gas-phase dissociative ionization e⁻ + SiPhF3 → SiF3⁺ + Ph + 2 e⁻ / r2SCAN-D4//ωB97X-D3(BJ) (remark: not checked against measurements) / Eth (thermochemical, 0 K): 13.60 eV
gas-phase ion-pair formation e⁻ + TaCl4(NEtMe) → TaCl4⁻ + NEtMe⁺ (rearranged) + e⁻ / B2GP-PLYP-D3(BJ)//ωB97X-D3(BJ) (remark: not checked against measurements; a ground state's spin is unsure) / Eth (thermochemical, 0 K): 6.93 eV
the gas-phase dissociative electron attachment e⁻ + ZnCl(OEt) → ZnCl + OEt⁻ / CCSD(T)//ωB97X-D3(BJ) (remark: not checked against measurements) / Eth (thermochemical, 0 K): 2.08 eV
the gas-phase dissociative ionization e⁻ + HOCl → ClO + H⁺ + 2 e⁻ / B2GP-PLYP-D3(BJ)//ωB97X-D3(BJ) (remark: not checked against measurements) / Eth (thermochemical, 0 K): 17.53 eV
gas-phase dissociative ionization e⁻ + CoCl(tmeda) → Co(tmeda)⁺ + Cl + 2 e⁻, tmeda: tetramethylethylenediamine / ωB97M-V//ωB97X-D3(BJ) (remark: not checked against measurements) / Eth (thermochemical, 0 K): 9.49 eV
gas-phase dissociative electron attachment e⁻ + Hdmamp → CH2NMe2 + (CH3)2COH⁻, parent molecule: 1-dimethylamino-2-methyl-2-propanol / PBE0-D3(BJ)//ωB97X-D3(BJ) (remark: not checked against measurements) / Eth (thermochemical, 0 K): 3.22 eV
gas-phase reaction e + TeOF4 → TeOF3 + F⁺ + 2e / ωB97M-V//ωB97X-D3(BJ) (remark: not checked against measurements) / Eth (thermochemical, 0 K): 20.47 eV
gas-phase dissociative electron attachment e⁻ + AuMe(CNMe) → Au(CNMe)⁻ (as loosely held pieces) + CH3, CNMe: methyl isocyanide / PBE0-D3(BJ)//ωB97X-D3(BJ) (remark: not checked against measurements) / Eth (thermochemical, 0 K): 1.89 eV
LaCl(SH)⁻ formation by electron attachment to gas-phase LaCl2(SH) with loss of a neutral chlorine atom / ωB97M-V//ωB97X-D3(BJ) (remark: not checked against measurements) / Eth (thermochemical, 0 K): 4.14 eV
gas-phase dissociative ionization e⁻ + EtCOMe → CH3CO⁺ + C2H5 + 2 e⁻, parent molecule: 2-butanone / B2GP-PLYP-D3(BJ)//ωB97X-D3(BJ) (remark: this method's mean absolute error is over its lab check's limit) / Eth (thermochemical, 0 K): 10.34 eV
gas-phase ion-pair formation e⁻ + SiMe(NH2)3 → Si(NH2)3⁺ + CH3⁻ + e⁻ / r2SCAN-D4//ωB97X-D3(BJ) (remark: not checked against measurements) / Eth (thermochemical, 0 K): 9.26 eV
the gas-phase dissociative electron attachment e⁻ + HfCp2Me → HfCpMe⁻ + Cp / B2GP-PLYP-D3(BJ)//ωB97X-D3(BJ) (remark: not checked against measurements; spin-contaminated) / Eth (thermochemical, 0 K): 4.48 eV
AlCl⁻ formation by electron attachment to gas-phase AlCl2 with loss of a neutral chlorine atom / ωB97M-V//ωB97X-D3(BJ) (remark: not checked against measurements) / Eth (thermochemical, 0 K): 2.83 eV
the gas-phase ion-pair formation e⁻ + IF4 → IF3⁺ + F⁻ + e⁻ / B2GP-PLYP-D3(BJ)//ωB97X-D3(BJ) (remark: not checked against measurements) / Eth (thermochemical, 0 K): 9.57 eV
electron-impact fragmentation of ZnF(OH) gas into the cation Zn(OH)⁺ and the atomic anion F⁻ / CCSD(T)//ωB97X-D3(BJ) (remark: not checked against measurements) / Eth (thermochemical, 0 K): 10.63 eV
gas-phase dissociative ionization e⁻ + Sn(NMe2)3 → Sn(NMe2)2 + NMe2⁺ + 2 e⁻ / r2SCAN-D4//ωB97X-D3(BJ) (remark: not checked against measurements; a ground state's spin is unsure; the ion is taken intact, though it has a lower isomer) / Eth (thermochemical, 0 K): 9.43 eV
gas-phase ion-pair formation e⁻ + AlH(OMe)2 → Al(OMe)2⁺ + H⁻ + e⁻ / ωB97M-V//ωB97X-D3(BJ) (remark: not checked against measurements) / Eth (thermochemical, 0 K): 9.70 eV
gas-phase reaction e + CCl2Br2 → CClBr2 + Cl⁺ + 2e / ωB97M-V//ωB97X-D3(BJ) / Eth (thermochemical, 0 K): 15.92 eV
gas-phase dissociative electron attachment e⁻ + GaCl2(dmae) → GaCl(dmae) + Cl⁻, dmae: 2-dimethylaminoethoxo / B2GP-PLYP-D3(BJ)//ωB97X-D3(BJ) (remark: not checked against measurements) / Eth (thermochemical, 0 K): 1.06 eV
gas-phase dissociative electron attachment e⁻ + PhNHMe → Ph + NHMe⁻, parent molecule: N-methylaniline / CCSD(T)//ωB97X-D3(BJ) (remark: not checked against measurements) / Eth (thermochemical, 0 K): 3.83 eV
gas-phase dissociative ionization e⁻ + Fe(dmbd) → Fe⁺ + dmbd + 2 e⁻, dmbd: 2,3-dimethylbutadiene / B2GP-PLYP-D3(BJ)//ωB97X-D3(BJ) (remark: not checked against measurements; a ground state's spin is unsure) / Eth (thermochemical, 0 K): 8.37 eV
the gas-phase dissociative electron attachment e⁻ + MoCp(CO) → Mo(CO)⁻ + Cp / ωB97M-V//ωB97X-D3(BJ) (remark: not checked against measurements; a ground state's spin is unsure; spin-contaminated) / Eth (thermochemical, 0 K): 3.26 eV
Mg(NH2)⁻ formation by electron attachment to gas-phase MgCl(NH2) with loss of a neutral chlorine atom / CCSD(T)//ωB97X-D3(BJ) (remark: not checked against measurements) / Eth (thermochemical, 0 K): 3.77 eV
gas-phase dissociative ionization e⁻ + MoO2Cl(NEtMe) → MoOCl(NEtMe)⁺ + O + 2 e⁻ / PBE0-D3(BJ)//ωB97X-D3(BJ) (remark: not checked against measurements) / Eth (thermochemical, 0 K): 13.63 eV